We ran DFT (r2SCAN) on tetragonal SrCaSF2 (space group #107) (1 + 1 superlattice) (remark: doubtful) and found that its directionally averaged hole effective mass (harmonic mean) is 1.028 m₀.
We ran rVV10 on monoclinic Tl2Pb2S3 (thallium lead sulfide) (space group #12) and found that its directionally averaged hole effective mass (harmonic mean) is 0.215 m₀, its Hill-averaged shear modulus G_H is 13.74 GPa, its Hill-averaged Young's modulus is 35.39 GPa, its isotropic Poisson ratio (VRH) is 0.288 and its longitudinal wave velocity of the polycrystalline aggregate is 2.487 km s⁻¹.
When Sn2TeS6 (space group P-31m) is calculated with MS0, the directionally averaged hole effective mass (harmonic mean) is 1.355 m₀.
We ran DFT (PBEsol) on rhombohedral CdSiF6 (space group #148) (remark: doubtful) and found that its directionally averaged hole effective mass (harmonic mean) is 2.781 m₀.
When rhombohedral ordered Sr0.25Ba0.75S (space group #166) is calculated with DFT (LDA), the directionally averaged hole effective mass (harmonic mean) is 0.499 m₀.
When monoclinic Cs3RbK2Au3Cl3 (space group #8) is calculated with SCAN+rVV10 (remark: doubtful), the directionally averaged hole effective mass (harmonic mean) is 3.977 m₀.
We ran hybrid DFT (HSE06) on tetragonal ordered ZnGe0.5Si0.5Sb2 (space group #82) and found that its directionally averaged hole effective mass (harmonic mean) is 0.115 m₀.
We ran DFT (r2SCAN) on rhombohedral Rb2AuI (rubidium gold iodide) (space group #166) (remark: doubtful) and found that its directionally averaged hole effective mass (harmonic mean) is 4.436 m₀.